Calculated properties

compound  case  theory  remark  formation energy (charge +2) [eV]
+2 charged peroxide defect (self-trapped holes) in amorphous indium gallium zinc oxide (In:Ga:Zn = 1:1:4)  on atoms within a few Å of an O site at the top of the valence band, originally bonded to Zn at 1.93 Å, Zn at 1.98 Å, Zn at 2.00 Å, Zn at 2.04 Å, Fermi level at the conduction band minimum, against the perfect film  HISS  a learned potential made the glass; not checked against measurements, and a related check on crystals missed; one site in one model  4.52